Computed values

| Formula | Space group | System | Method | Work function φ [eV] |
|---|---|---|---|---|
| tetragonal Ta2ZrSi2 | P4/mbm, No. 127 | (100) surface plane, thickness t = 10.3 Å | HSE06 | 4.32 |
| monoclinic Nb5Ta6 | C2/m, No. 12 | (001) surface plane, thickness t = 6.2 Å | HSE06 | 3.67 |
| monoclinic RhV4 | C2/m, No. 12 | (010) surface plane, thickness t = 6.2 Å | r2SCAN | 4.65 |
| BaMgAu2Zn2 | P-3m1 | (10-10) surface, 15.6 Å film | r2SCAN | 3.79 |